Sr₃Ca₂LuAlSn₅O₁₈(0 1 1) [P2₁/m, No. 11] by r²SCAN → surface energy 1.0 J/m²